Calculated properties

ωB97M-V/C-PCM//B3LYP-D4 run on the aqueous cleavage of the Zr-O bond of Zr(OH)2F-OZr(OH)3 (a cluster model of ZrO2) by H2O2 (keeping its O-O bond), 3 further explicit waters, etchant at 1 mol/L, a path on which the metal first binds the new group (remark: this method missed its lab check; no saddle was found, so a constrained structure stands in for it; includes the metal's uptake of water; the metal may hold too few waters; forms with a further bridge, which can be much lower, were left out) finished: Gibbs energy of the first transition state relative to the separated reactants (Zr-O forms, 25 °C) = -47.3 kJ/mol
r2SCAN+rVV10 run on amorphous SiO2 with 4.1 OH per nm², reaction Ru(tmm)(CO)3 → Ru(tmm)(CO)2* + CO (Ru(tmm)(CO)3 = tricarbonyl(trimethylenemethane)ruthenium) at a full inhibitor layer of tris(dimethylamino)(methyl)silane (bound by SiMe(NMe2)3 + H* → SiC5H15N2* + C2H7N; 1.4 per nm²), 1.45 nm² cell (remark: one patch of a glass that a learned potential made; the slab has a lower form) finished: reacting Ru-O distance at the transition state = 2.89 Å, reacting Ru-C distance at the transition state = 2.96 Å
transition-state theory on r2SCAN+rVV10 run on amorphous SiCN:H dielectric whose H atomic fraction is 39% (represented by Si₃₆N₂₂C₂₈H₅₄), reaction Si-CH3 + H2S → Si-SH + CH4 of one molecule with one Si-CH3 bond, for one 1.87 Å Si–C bond selected for low product energy, attacked Si coordinated by 2 N and 2 C, leaving C by 3 H and 1 Si, at 109°, 110° and 114° to the breaking bond (remark: not checked against measurements; the glass is a bond-switching model; other bonds change too; no tunnelling or back reaction) finished: log10 of the prefactor in s⁻¹ (including the zero-point term, 25 °C) = 14.6, log10 of the rate constant in s⁻¹ (once the molecule is beside the bond, 400 °C) = -1.2, log10 of the rate per bond in s⁻¹ (in equilibrium with the gas at 1 bar, 400 °C) = -7.9, log10 of the prefactor in s⁻¹ (including the zero-point term, 400 °C) = 13.7, log10 of the rate constant in s⁻¹ (once the molecule is beside the bond, 900 °C) = 4.9, log10 of the rate per bond in s⁻¹ (in equilibrium with the gas at 1 bar, 900 °C) = -2.0
r2SCAN+rVV10 run on restructured bare (001) surface of monoclinic HfO₂ following uptake of 5.7 HBr per nm², removal of one surface atom as H2O(g), 1.05 nm² supercell (remark: not checked against measurements; a rebuilt layer, which a real surface needn't reach; an upper bound) finished: removal energy (at the easiest site found, with any ligands taken from the surface) = 1.19 eV